Computed values

[r2SCAN] Cs₂NaBiI₆ (space group Fm3̄m), +1.5% biaxial strain in the (111) plane: lattice constant a = 12.43 angstrom, density ρ = 4.359 g cm⁻³, mean nearest-neighbour distance = 3.330 angstrom, distance from bismuth to the closest atom in its first coordination shell = 3.072 angstrom, maximum distance from Bi to its first-shell neighbors = 3.072 angstrom, relative change in the (111) interplanar spacing = -1.367 %
[PBEsol] FeCoNi2 (space group Pmma), +0.8% biaxial strain in the (001) plane: lattice constant a = 4.959 angstrom, lattice parameter b = 3.503 angstrom, unit-cell parameter c = 4.911 angstrom, density ρ = 9.038 g cm⁻³, mean nearest-neighbour distance = 2.449 angstrom, distance from cobalt to the closest atom in its first coordination shell = 2.456 angstrom
[PBE+U] CsFeZrO₄ (space group Imm2): lattice constant a = 6.195 angstrom, lattice parameter b = 9.445 angstrom, unit-cell parameter c = 10.65 angstrom
[PBEsol] BaSr₃Si₄N₈ (space group Cm), -1.5% biaxial strain in the (001) plane: lattice constant a = 10.93 angstrom, lattice parameter b = 5.445 angstrom, unit-cell parameter c = 7.379 angstrom, density ρ = 4.723 g cm⁻³, mean nearest-neighbour distance = 1.950 angstrom, distance from strontium to the closest atom in its first coordination shell = 2.603 angstrom
[PBE] CoMoS₂Se₂, 2D sheet: lattice constant a = 3.143 angstrom, lattice parameter b = 5.829 angstrom, mean nearest-neighbour distance = 2.348 angstrom, thickness between the outermost atoms = 3.192 angstrom, distance from cobalt to the closest atom in its first coordination shell = 2.260 angstrom, maximum distance from Co to its first-shell neighbors = 2.467 angstrom
[PBE] YRe₂SiC (space group Cmcm), +2% biaxial strain in the (001) plane: lattice constant a = 4.025 angstrom, lattice parameter b = 11.11 angstrom, unit-cell parameter c = 7.139 angstrom, density ρ = 10.43 g cm⁻³, mean nearest-neighbour distance = 2.217 angstrom, distance from rhenium to the closest atom in its first coordination shell = 1.957 angstrom
[PBEsol] HfTiCSi (space group Pmn2₁), +2.4% biaxial strain in the (001) plane: lattice constant a = 3.113 angstrom, lattice parameter b = 7.122 angstrom, unit-cell parameter c = 5.097 angstrom, density ρ = 7.832 g cm⁻³, mean nearest-neighbour distance = 2.259 angstrom, distance from titanium to the closest atom in its first coordination shell = 2.120 angstrom
[PBE+D3(BJ)] AuAsH4 (space group Cmmm), at 4.5 GPa: lattice constant a = 6.275 angstrom, lattice parameter b = 6.273 angstrom, unit-cell parameter c = 2.890 angstrom, density ρ = 8.054 g cm⁻³, mean nearest-neighbour distance = 1.840 angstrom, average distance from the As site to its 6 nearest neighbors = 1.885 angstrom